Calculated properties

Calculations on SnLu3C (Pm-3m) with r2SCAN meta-GGA yield an incompressibility of 97 GPa.